Crystal  Case  Functional  Remark  Harmonic wavenumber [cm-1]
hydroxylated α-cristobalite SiO2(101) (single silanols, 4.9 OH/nm²)  band of the O-H stretch of weakly hydrogen-bonded OH bonded to Si (one mode per cell) at the reacting site after the step O-HfI3* + H → O-HfI2* + HI (earlier: HfI4 binds at O-H and loses I as HI), A_cell = 1.6 nm²  PBEsol  such values missed their lab check in r2SCAN+rVV10; the product may have lower forms  3365